Calculations on Li on Al's site in zinc-blende AlAs (F-43m) with DD-RSH-CAM yield a zero-phonon energy for electron capture at a centre of charge -1 of 1.43 eV, a Franck-Condon shift d_FC for capture of an electron by a center of charge -1 of 0.31 eV, an average phonon energy ⟨ħω⟩ for electron trapping at a defect of charge -1 of 37 meV, a HR factor S, lower limit (e⁻ capture, charge state -1) of 8.5, a classical nonradiative multiphonon (NMP) barrier for electron capture in charge state -1 of 1.00 eV and a peak photon energy emitted if electron capture by the -1 charge state is radiative of 1.12 eV.
Calculations on a defect pair of an interstitial N atom and a substitutional Se dopant in elemental silicon (Si) (charge +1, Cs symmetry, local vibrational mode: the 2nd highest of 3) with r2SCAN yield a harmonic ¹⁴N → ¹⁵N isotope shift for the defect N atom of -13.9 cm^-1 and a Δω_harm (²⁸Si→³⁰Si, one Si at 1.73 Å from defect N) of -6.2 cm^-1.
Calculations on the etch step (*O)3SiF + ClF3(g) → (*O)2SiF2 + *OClF2 (ClF3 breaking the Si-O back bond) on (101) face of low cristobalite (SiO2) bearing 4.9 F atoms per nm² (lateral cell size: 1.63 nm²) with HSE06-D3(BJ)//r²SCAN+rVV10 (remark: r2SCAN+rVV10 missed its lab check on barriers; a lower path may exist; other bonds change too) yield a reverse activation energy of 0.26 eV.
Calculations on N occupying the oxygen site in amorphous 5:1:3 In-Ga-Zn oxide (O site with d(O–Ga) = 1.79 Å, d(O–Zn) = 1.88 Å, d(O–In) = 2.10 Å in the defect-free cell) with r2SCAN (remark: a learned potential made the glass; not checked against measurements, and a related check on crystals missed; one site in one model) yield a reaction energy for filling the oxygen vacancy with ½N2 (charge state 0 → -1, Fermi level at the CBM, negative if favorable) of 1.66 eV and a reaction energy for filling the oxygen vacancy with ½N2 (charge state +2 → -1, Fermi level at the CBM, negative if favorable) of 2.73 eV.
Calculations on the reaction SiH2F2* → SiH2F* + F* on Mo(321) with rev-vdW-DF2 (remark: this method missed its lab check; it probably has a faster way to split; further bonds break past the saddle) yield an E_TS − E_IS, with the adsorbed reactant as initial state of 0.34 eV and an apparent activation barrier, referenced to the gas-phase reactant of -1.67 eV.
With harmonic transition-state theory on RPBE//rev-vdW-DF2, we obtain for the reaction CHCHCHCHCHCHCHCH* → CHCHCHCHCHCHCCH* + H* on Cu(111) a 200 °C forward rate constant, log10(k/s⁻¹) of -1.8, a 300 °C forward rate constant, log10(k/s⁻¹) of 0.9, a 400 °C forward rate constant, log10(k/s⁻¹) of 2.8 and a 300 °C reverse rate constant per site at unit coverages, log10(k/s⁻¹) of 3.9.
Calculations on an interstitial Li atom in C40 moly disilicide with r2SCAN (remark: may be far off, from a poor partition) yield a Q_Bader(Li), q = +1 of 0.71 e.
Calculations on an N atom (in C8H20N2Si; bonded to 2 C and Si) of reacted SiH2(NEt2)2 (split into C8H20N2Si (on Ru) and 2 × H (on Ru)) on pristine Ru(0001) (coverage 0.63 × 10¹⁴ cm⁻²) with PBEsol ΔSCF on r²SCAN+rVV10 geometries (remark: its lab check passed, but had no case like this; other products may be lower) yield a N 1s binding energy (referenced to the Fermi level, calibrated to one measured line) of 398.20 eV.
With ωB97M-V//PBE0-D3(BJ), we obtain for the gas-phase reaction ReCp(CO)2(N2) → ReCp(CO)(N2) + CO (remark: not checked against measurements; a ground state's spin is unsure) a bond dissociation enthalpy (BDE) at 298 K of 271.7 kJ mol⁻¹, a ΔG_r at 298 K and 1 bar of 223 kJ mol⁻¹, a ΔG_r at 500 K and 1 bar of 189 kJ mol⁻¹ and a ΔG_r at 700 K and 1 bar of 156 kJ mol⁻¹.
With CCSD(T)//ωB97X-D3(BJ), we obtain for gaseous SiBr2 (name: dibromosilylene) (remark: not checked against measurements) a vertical EA of 1.17 eV, an EA_ad of 1.45 eV and a vertical photodetachment energy of the anion of 1.65 eV.
With PBEsol at r²SCAN's lattice, we obtain for a defect pair of an interstitial H atom and a Ba substitutional on Hf in baddeleyite-type hafnium dioxide (charge -3, C1 symmetry, local vibrational mode: the 3rd highest of 3) (remark: may depend on the cell's size and k-points) a harmonic frequency of 925 cm^-1.
With scalar-relativistic r²SCAN, we obtain for the isolated neutral In–Ir diatomic system (pair energy minus the sum of the isolated-atom energies, lowest state found) (remark: not checked against measurements; lacks spin-orbit coupling, which matters here) an interaction energy at a separation of 1.1 Å of 187.3 eV, an interaction energy at a separation of 1.2 Å of 120.7 eV, an interaction energy at a separation of 1.3 Å of 77.66 eV, an interaction energy at a separation of 1.4 Å of 49.72 eV, an interaction energy at a separation of 1.5 Å of 31.52 eV and an interaction energy at a separation of 1.6 Å of 19.63 eV.
Calculations on C at the Σ7 (321)[-111] symmetric tilt grain boundary in bcc W (one impurity atom per 0.94 nm²) with r2SCAN (remark: not checked against measurements) yield a solute segregation energy at the fracture surface, lowest-energy site of both surfaces, relative to an interstitial site in bulk W (negative means attraction to the surface) of -2.18 eV.
With r²SCAN+rVV10, we obtain for the band of the symmetric Si-Cl stretch of Cl bonded to Si (mixed with the Si-Si stretch of SiH bonded to two Cl and Si; one mode per cell) at the reacting site after the step SiH2Cl2(g) → SiHCl2* + H* (at the two atoms of one dimer (bare Si and bare Si)) on clean Si0.75Ge0.25(001)-2×1 (2.4 nm² cell) (remark: the product may have lower forms) an average length of the stretching bonds of 2.054 Å, a Cartesian harmonic force constant k coupling the two atoms along their bond of 14.5 eV/Å² and a contribution of the assigned motion to the band of 51 %.
Calculations on an O atom (bonded to 2 Ga and 2 Zn; 3.50 Å from the defect) at an O vacancy (charge +2; the missing O was bonded to 1 In, 2 Ga and 1 Zn; nearest metals Ga at 2.2 Å, Ga at 2.2 Å, In at 2.3 Å, Zn at 2.7 Å and In at 3.3 Å) in InGaZnO4 in the amorphous state with r2SCAN (remark: not checked against measurements; a learned potential made the glass; without the cell's charged background, about 0.2 eV higher per unit of positive charge; with the core hole its sign may differ) yield an initial-state contribution to the O 1s binding energy shift from the average over O atoms in the defect-free film of 0.76 eV and an O 1s binding energy shift in the initial-state approximation, relative to the same atom without the defect of 0.06 eV.
With r²SCAN on HSE06 geometries, we obtain for a C substitutional on Si in beta-trisilicon tetranitride (charge -3, spin 1/2, about C1 symmetry, nucleus: C with 2 N at 1.45 Å and 1 Si at 1.94 Å, part of the defect and with the most spin) (remark: this charge is never the stable one) a Voronoi spin population of the atom of 0.694 electrons.